monoclinic VMn₆Ga₃ (P2₁/m)
functional: DFT-r2SCAN
net moment: 1.13 μB/atom

tetragonal Co₃Ga₂Al (P4/mmm)
functional: DFT-r2SCAN
interband ε2 (0.5 eV): 23
interband ε2 (0.75 eV): 21
interband ε2 (1 eV): 22
interband ε2 (1.25 eV): 22
interband ε2 (1.5 eV): 19
interband ε2 (2 eV): 16

cubic NbFeOsAl (F-43m)
functional: DFT-r2SCAN
mean Bader basin volume (Nb): 12.1 Å³
mean Bader basin volume (Fe): 13.7 Å³
mean Bader basin volume (Os): 24.4 Å³
mean Bader basin volume (Al): 5.4 Å³

HgZnPdF6 (P-31c)
functional: DFT-r2SCAN
largest spin moment within a sphere: 1.41 μB

orthorhombic Sr₂InGaS₅ (Cmc2₁)
functional: DFT-HSE06
theoretical least direct gap: 2.93 eV
theoretical band gap with spin-orbit coupling: 2.83 eV

Cs6Cl5F (C2/m)
functional: r2SCAN+rVV10
energy of formation: -2.38 eV/atom

CeUCl6 (P-6)
functional: r2SCAN+U shifted to the HSE06 gap
refractive index at 589 nm (across c): 1.89
refractive index at 589 nm (along c): 1.94

monoclinic Na₂ZnNiF₆ (P2₁/c)
functional: DFT-HSE06
theoretical least direct gap: 6.23 eV